First-principles data

When Bi migration by the vacancy mechanism in Ti3SiC2 (space group P63/mmc) (on Si's site, paired with a vacancy of Si) is calculated with RPBE on r2SCAN geometries (remark: the same calculation in r2SCAN missed its lab check; diffusion in real samples may be far faster), the E$_a$ for diffusion, equilibrium c$_v$, vs. bulk Si is 2.58 eV. When Ca diffusion by exchange with a vacancy in AlNi (space group #221) (at an Al lattice site with a paired Al vacancy, rich limits bounded by the pure elements or by spontaneously forming vacancies, no competing compounds included) is calculated with PBEsol on r2SCAN geometries (remark: the same calculation in r2SCAN missed its lab check; diffusion in real samples may be far faster), the activation energy for diffusion including vacancy formation in the nickel-rich limit is 2.57 eV and the activation energy for diffusion including vacancy formation in the aluminum-rich limit is 3.69 eV. When Fe diffusion by exchange with a vacancy in TiRu (space group #221) (at a Ti lattice site with a paired Ti vacancy, rich limits bounded by the pure elements or by spontaneously forming vacancies, no competing compounds included) is calculated with optB86b-vdW on r2SCAN geometries (remark: the same calculation in r2SCAN missed its lab check; an upper bound; diffusion in real samples may be far faster), the activation energy for diffusion including vacancy formation in the ruthenium-rich limit is 4.67 eV and the activation energy for diffusion including vacancy formation in the titanium-rich limit is 6.20 eV. When Pd diffusion by exchange with a vacancy in Ti$_2$CN (space group #141) (alloy with ordered site occupancy, diffusing atom at a Ti lattice site, forming a pair with a missing Ti atom) is calculated with r2SCAN (remark: this method missed its lab check; diffusion in real samples may be far faster), the E$_a$ for diffusion, equilibrium c$_v$, vs. bulk Ti is 9.11 eV.